Computed values

At the r2SCAN+rVV10 level, an inhibitor layer of CF3COOH (bound by CF3COOH + OH* → C2O2F3* + H2O) on amorphous SiO₂ with 4.1 OH/nm² (A = 1.45 nm², θ = 0.7 molecules nm⁻²) (remark: one patch of a glass that a learned potential made; the slab has a lower form) shows a highest occupied state of the slab referenced to the vacuum level of -8.50 eV and a conduction band minimum of the slab relative to vacuum of -3.11 eV.